Simulation summary

* hydroxylated β-Ga2O3(010), with 5.8 terminal OH and 5.8 bridging OH per nm², reaction O-H* + Ti(NMe2)4 → O-Ti(NMe2)3* + HNMe2 (first ligand exchange), 1.37 nm² cell: HSE06-D3(BJ)//r2SCAN+rVV10 (remark: r2SCAN+rVV10 missed its lab check on barriers; a lower path may exist) activation barrier (from the adsorbed state) 0.11 eV, transition-state energy (relative to the separated reactants) -0.98 eV, reverse barrier (from the adsorbed products) 0.73 eV, overall barrier (largest rise from any state to a later one, desorption included) 0.27 eV
* α-cristobalite SiO2(101) with 4.9 single silanols per nm², reaction O-AlEt2* + H → O-AlEt* + C2H6 (ligand's removal by a hydrogen atom; following O-H* + AlEt3 → O-AlEt2* + C2H6; the grafted Al is bonded to one O and one OH of the surface), 1.63 nm² cell: r2SCAN+rVV10 (remark: not checked against measurements) activation barrier (from the adsorbed state) 0.83 eV, transition-state energy (relative to the separated reactants) 0.77 eV, reverse barrier (from the adsorbed products) 2.06 eV, overall barrier (largest rise from any state to a later one, desorption included) 0.83 eV